Calculated properties

PBEsol run on TlI₃ (thallium(I) triiodide) (space group Pnma), (001)-oriented surface, slab thickness = 4.8 Å finished: surface formation energy = 0.08 J/m^2
LDA run on La₃Zn₂ (space group I4/mmm), (101)-oriented surface, slab thickness = 11.0 Å (remark: doubtful: it includes the strain energy of another functional's geometry) finished: surface formation energy = 1.09 J/m^2
HISS+SOC run on Ag2HgSiSe3Te (space group Cm), (010) surface, 8.3 Å film (remark: doubtful: it includes the strain energy of another functional's geometry) finished: surface formation energy = 0.25 J/m^2
PBEsol run on HfMn₄P₂ (space group P4₂/mnm), (100)-oriented surface, slab thickness = 10.1 Å (remark: doubtful) finished: surface formation energy = 2.85 J/m^2
rMS-RPBEl run on Sn₂SbSe₄ (space group Fdd2), (100)-oriented surface, slab thickness = 6.9 Å (remark: doubtful: it includes the strain energy of another functional's geometry) finished: surface formation energy = 0.13 J/m^2
r²SCAN run on AgGaTe2 (space group R3m), (11-20) surface, 8.9 Å film finished: surface formation energy = 0.12 J/m^2
PET-OMat-S (machine-learned potential) run on Sc₂GeSe (space group R3̄m), (101̄0)-oriented surface, slab thickness = 6.6 Å finished: surface formation energy = 1.33 J/m^2
PBEsol run on SrMn2F6 (space group C2/m), (010) surface, 6.1 Å film (remark: not the ground state) finished: surface formation energy = 0.40 J/m^2
r²SCAN run on DyAgTe₂ (space group P4̄2₁m), (100)-oriented surface, slab thickness = 3.5 Å finished: surface formation energy = 0.47 J/m^2
PBEsol run on Ba₃Sr₃Ca (space group P6₃/m), (0001)-oriented surface, slab thickness = 3.4 Å finished: surface formation energy = 0.42 J/m^2
r²SCAN run on Sr₃Au₄Al₂ (space group C2/m), (010)-oriented surface, slab thickness = 6.9 Å finished: surface formation energy = 0.90 J/m^2
HISS run on MnFeNiGa (space group F4̄3m), (110)-oriented surface, slab thickness = 4.0 Å (remark: doubtful: it includes the strain energy of another functional's geometry) finished: surface formation energy = 0.57 J/m^2
PET-OMat-S (machine-learned potential) run on K2SnBr4 (space group C2/m), (001) surface, 15.7 Å film finished: surface formation energy = 0.10 J/m^2
HSE06 run on MnP-type platinum monosilicide, (110)-oriented surface, slab thickness = 9.1 Å (remark: doubtful: it includes the strain energy of another functional's geometry) finished: surface formation energy = 1.55 J/m^2
PET-MAD-S 1.6 (machine-learned potential) run on BaAu2InSn (space group P4/nmm), (110) surface, 7.3 Å film finished: surface formation energy = 0.67 J/m^2
MEAM (force field) run on Co₃Ni₂ (space group R3̄m), (112̄0)-oriented surface, slab thickness = 4.9 Å finished: surface formation energy = 2.03 J/m^2